First-principles data

Within r²SCAN+rVV10, MnH₂Te₂ (C2/m) is found to have a bare plasma frequency ωpl of 2.80 eV, a r.m.s. Fermi speed of 5.51 ×10⁵ m/s, an interconnect figure of merit ρλ of 38.6 ×10⁻¹⁶ Ω m², a ħω_p,min of 0.22 eV, a largest principal plasma frequency of 3.44 eV and a product of resistivity and electron mean free path along the most favourable axis of 25.6 ×10⁻¹⁶ Ω m².

The 193Ir Mössbauer resonance in Fe₂IrCl₈ (Cm) was studied in r²SCAN+rVV10, where its isomer shift at Ir nuclei with respect to a metallic Ir absorber equals -1.85 mm/s.

Within r²SCAN, Co8Al (I4/mmm) is found to have a real part of the relative permittivity at 633 nm of -10 and an imaginary permittivity ε″ at 633 nm of 23.

Within r²SCAN, La₂H₄Se (R3̄m) is found to have an E_f of -1.2 eV/atom.